DFT results

PET-OMat-S (machine-learned potential) run on CuAu [P6/mmm] (remark: without LO-TO splitting) finished: maximum zone-center phonon frequency (no LO-TO splitting) = 228 cm^-1